DFT-PBEsol predicts that ZrTiB4 (space group P6/mmm) (1 + 1 superlattice) has a mean atomic volume of 9.2 Å^3/atom.
r2SCAN+D3(BJ) predicts that CsK2YNb2O8 (space group P-3m1) has a total (electronic + ionic) dielectric constant of 9.8.